r²SCAN+rVV10 predicts that AgS$_{3}$TlU in No. 63 has an a-axis hole effective mass of 1.8 mₑ, a c-axis hole effective mass of 2.8 mₑ and a hole effective mass along b of 14 mₑ. r²SCAN+rVV10 predicts that ClCs$_{2}$I$_{5}$Pu in No. 107 has an effective hole mass parallel to the ab plane of 1.6 mₑ and a c-axis hole effective mass of 0.96 mₑ. DFT (r2SCAN) gives delta-Gd$_{6}$O$_{12}$U an effective hole mass parallel to the ab plane of 3.8 mₑ and a c-axis hole effective mass of 16 mₑ. r²SCAN+rVV10 predicts that AgCs$_{2}$P in No. 63 has an a-axis hole effective mass of 0.88 mₑ, a c-axis hole effective mass of 1.7 mₑ and a hole effective mass along b of 3.3 mₑ. DFT (r2SCAN) gives MgO$_{7}$Se$_{2}$ in No. 2 a hole mass along an axis tilted 24° from [1$\bar{1}$0] of 7.4 mₑ, a hole mass along an axis tilted 12° from [111] of 13 mₑ and a hole mass along an axis tilted 9° from [11$\bar{1}$] of 17 mₑ. DFT (r2SCAN) gives CdK$_{2}$O$_{4}$Si in No. 29 a hole effective mass along b of 12 mₑ and a c-axis hole effective mass of 12 mₑ. DFT (r2SCAN) gives GeO$_{3}$Sn in No. 15 a hole effective mass m$_{h}$* at 15° from [001] of 0.76 mₑ, a hole effective mass along b of 1.3 mₑ and a m$_{h}$ at 15° to the (100) plane normal of 1.4 mₑ. r²SCAN+rVV10 gives C$_{11}$H$_{10}$O$_{3}$ in No. 4 a hole effective mass along b of 1.3 mₑ, a hole effective mass at 2 degrees from the crystallographic a direction of 1.5 mₑ and an effective mass of holes at 2° to the ab-plane normal of 6.4 mₑ. DFT (r2SCAN) predicts that Ag$_{8}$SSe$_{2}$ in No. 8 has a hole effective mass at 8 degrees from the crystallographic a direction of 0.26 mₑ, an effective mass of holes at 8° to the ab-plane normal of 2.9 mₑ and a hole effective mass along b of 7.0 mₑ. r²SCAN+rVV10 gives AgBr$_{4}$GeNa in No. 74 a c-axis hole effective mass of 1.3 mₑ, an a-axis hole effective mass of 1.7 mₑ and a hole effective mass along b of 2.5 mₑ. r²SCAN+U+rVV10 gives Br$_{6}$CaKV in No. 15 a c-axis hole effective mass of 4.2 mₑ, a hole effective mass along b of 6.9 mₑ and an a-axis hole effective mass of 11 mₑ. DFT (r2SCAN) predicts that CsF$_{6}$ScZn in No. 74 has an a-axis hole effective mass of 1.2 mₑ, a hole effective mass along b of 29 mₑ and a c-axis hole effective mass of 33 mₑ. r²SCAN+rVV10 gives AcS$_{4}$Tl$_{2}$Y in No. 10 an effective mass of holes at 3° to the ab-plane normal of 0.25 mₑ, a hole effective mass along b of 0.58 mₑ and a hole effective mass at 3 degrees from the crystallographic a direction of 0.60 mₑ. DFT (r2SCAN) gives As$_{3}$Ge$_{2}$Mg$_{2}$P in No. 5 a m$_{h}$ at 14° to the (100) plane normal of 0.26 mₑ, a hole effective mass m$_{h}$* at 14° from [001] of 0.56 mₑ and a hole effective mass along b of 0.56 mₑ. DFT (r2SCAN) gives P$_{2}$RhSi$_{3}$ in No. 1 a m$_{h}$ at 25° to the (100) plane normal of 0.41 mₑ, a hole mass along an axis tilted 6° from [10$\bar{1}$] of 0.58 mₑ and a hole effective mass m$_{h}$* at 6° from [010] of 0.82 mₑ. r²SCAN+U gives AgCrF$_{6}$Mg in No. 163 an effective hole mass parallel to the ab plane of 17 mₑ and a c-axis hole effective mass of 5.8 mₑ.